First-principles data

At the DFT-HSE06 level, a carbon dopant on an oxygen site complexed with hydrogen in an interstitial position in α-quartz silica (in its lowest form at each charge) (remark: not checked against measurements) shows a (0/-) acceptor level above the valence band of 5.13 eV, a pressure coefficient of the energy separation from the VBM up to the (0/-1) level of 22 meV/GPa and a pressure coefficient of the energy separation from the (0/-1) level up to the CBM of 83 meV/GPa.

At the HSE06 on r2SCAN geometries level, a Ga atom (bonded to 6 O; 2.80 Å from the defect) at interstitial H (charge -1; as a hydroxyl; nearest metals Zn at 2.5 Å, Ga at 2.8 Å, In at 2.9 Å, Zn at 3.0 Å and Ga at 3.1 Å) in a-InGaZnO4 cooled at a rate of 270 × 10¹² K/s (remark: such values missed their lab check; a learned potential made the glass; metals trap two of the electrons, and in HSE06 such forms are almost never as stable as charge +1; includes a lasting rearrangement of the glass) shows a ⁷¹Ga NMR quadrupolar coupling parameter C_Q of -21.4 MHz.